{"formula": "Pt5Au", "sg": "#123", "xc": "DFT (LDA)", "remark": "doubtful: it includes the strain energy of another functional's geometry", "formation energy per atom [eV per atom]": 0.04}
{"formula": "Pt4Pd5Au3", "sg": "#8", "xc": "DFT-PBEsol", "formation energy per atom [eV per atom]": -0.03}
{"formula": "ZnTi5", "sg": "#187", "xc": "rVV10", "remark": "doubtful: it includes the strain energy of another functional's geometry", "formation energy per atom [eV per atom]": 0.00}
{"formula": "ordered In0.25Ga0.75P0.75As0.25", "sg": "#156", "xc": "DFT (r2SCAN)", "formation energy per atom [eV per atom]": -0.43}
{"formula": "InGa3AsBi3", "sg": "#160", "xc": "DFT-PBEsol", "formation energy per atom [eV per atom]": 0.03}
{"formula": "Pt2AgB", "sg": "#160", "xc": "AM05", "formation energy per atom [eV per atom]": -0.10}
{"formula": "Ti4AuC2S", "sg": "P-6m2", "xc": "BLYP", "remark": "doubtful: it includes the strain energy of another functional's geometry", "formation energy per atom [eV per atom]": -1.02}
{"formula": "Hg3HfTi2N6", "sg": "#12", "xc": "mBEEF", "formation energy per atom [eV per atom]": -0.58}
{"formula": "Ru4NiPt3P4", "sg": "P-43m", "xc": "hybrid DFT (HSE06)", "formation energy per atom [eV per atom]": -0.63}
{"formula": "Sc3Cu2Zn3", "sg": "#189", "xc": "DFT (r2SCAN)", "formation energy per atom [eV per atom]": -0.30}
{"formula": "SrSn2S3", "sg": "#139", "xc": "DFT-PBEsol", "formation energy per atom [eV per atom]": -1.02}
{"formula": "Pb2Sn2HgTe5", "sg": "#8", "xc": "BEEF-vdW", "formation energy per atom [eV per atom]": -0.28}
{"formula": "K2ZnSe2", "sg": "#72", "xc": "DFT (LDA)", "formation energy per atom [eV per atom]": -1.06}
{"formula": "MoAu2", "sg": "#227", "xc": "PET-OMat-S (machine-learned potential)", "formation energy per atom [eV per atom]": 0.67}
{"formula": "Ag2NiAl3", "sg": "#123", "xc": "SevenNet-0 (machine-learned potential)", "remark": "doubtful: it relaxed to a cell whose proportions differ from the given one's by over 8%", "formation energy per atom [eV per atom]": -0.31}
{"formula": "TaSn", "sg": "#191", "xc": "DFT (r2SCAN)", "formation energy per atom [eV per atom]": 0.02}